* wurtzite AlN, H_i-Ca_Al, Cs-symmetric defect, net charge 0: PBEsol at r2SCAN's lattice bond length r(H–N) in the defect centre 1.039 Å, H...N separation between the hydrogen of the defect and the closest acceptor it points towards 2.098 Å